Simulation summary

With DFT (r2SCAN), we obtain for V2Ni9Ge in P4/mmm a largest magnetic moment from the spin density integrated over an atomic sphere of 0.72 μB. With DFT (r2SCAN), we obtain for the radium ytterbium ruthenium oxide Ra2YbRuO6 in Fm-3m, no. 225 a largest magnetic moment from the spin density integrated over an atomic sphere of 1.54 μB. With DFT (r2SCAN), we obtain for intermetallic Mn2Ru3Al in Cmmm, no. 65 a largest magnetic moment from the spin density integrated over an atomic sphere of 3.34 μB. Calculations on the nickel iron fluoride NiFeF4 in Pnc2, no. 30 with r2SCAN+U yield a largest magnetic moment from the spin density integrated over an atomic sphere of 3.46 μB, an average spin splitting in the highest 1 eV of occupied states of 0.015 eV, a splitting between spin-up and spin-down bands averaged over the bottom 1 eV of empty states of 0.017 eV and an energy difference E_non-AM − E_AM between the most stable non-altermagnetic and altermagnetic orders of 3.9 meV per magnetic atom. Calculations on Gd3CdAlS7 in P63 with DFT (r2SCAN) yield a largest magnetic moment from the spin density integrated over an atomic sphere of 6.98 μB, an average spin splitting in the highest 1 eV of occupied states of 0.009 eV, a splitting between spin-up and spin-down bands averaged over the bottom 1 eV of empty states of 0.006 eV and an energy difference E_non-AM − E_AM between the most stable non-altermagnetic and altermagnetic orders of 0.0 meV per magnetic atom. With DFT (r2SCAN), we obtain for WCrB2 in I41md a largest magnetic moment from the spin density integrated over an atomic sphere of 1.11 μB. With DFT (r2SCAN), we obtain for intermetallic Y8Sc in I4/mmm, no. 139 a largest magnetic moment from the spin density integrated over an atomic sphere of 0.40 μB. Calculations on the calcium copper oxide CaCu7O12 in Im-3, no. 204 with DFT (r2SCAN) yield a largest magnetic moment from the spin density integrated over an atomic sphere of 0.56 μB and an energy difference E_non-AM − E_AM between the most stable non-altermagnetic and altermagnetic orders of -25 meV per magnetic atom. With r2SCAN+U, we obtain for the thallium indium tungsten fluoride TlIn2WF8 in C2/m, no. 12 a largest magnetic moment from the spin density integrated over an atomic sphere of 0.92 μB. Calculations on intermetallic Zr3TiZn4 in P4/mmm, no. 123 with DFT (r2SCAN) yield a largest magnetic moment from the spin density integrated over an atomic sphere of 0.36 μB. With DFT (r2SCAN), we obtain for NiIr5 in Cm a largest magnetic moment from the spin density integrated over an atomic sphere of 0.76 μB. Calculations on Cs2MgMnCl6 in Fm-3m with r2SCAN+U+rVV10 yield a largest magnetic moment from the spin density integrated over an atomic sphere of 4.51 μB. Calculations on the lanthanum cobalt aluminum germanide La2Co4AlGe3 in P-4m2, no. 115 with DFT (r2SCAN) yield a largest magnetic moment from the spin density integrated over an atomic sphere of 1.48 μB. Calculations on the sodium lithium protactinium sulfide NaLiPaS3 in P21/m, no. 11 with DFT (r2SCAN) yield a largest magnetic moment from the spin density integrated over an atomic sphere of 0.89 μB. With r2SCAN+U, we obtain for CuZn(SO4)2 in P21/c a largest magnetic moment from the spin density integrated over an atomic sphere of 0.75 μB, an average spin splitting in the highest 1 eV of occupied states of 0.017 eV, a splitting between spin-up and spin-down bands averaged over the bottom 1 eV of empty states of 0.001 eV and an energy difference E_non-AM − E_AM between the most stable non-altermagnetic and altermagnetic orders of 0.0 meV per magnetic atom. With r2SCAN+rVV10, we obtain for CsGdZnSe3 in Cmcm a largest magnetic moment from the spin density integrated over an atomic sphere of 6.98 μB and an energy difference E_non-AM − E_AM between the most stable non-altermagnetic and altermagnetic orders of -1.3 meV per magnetic atom.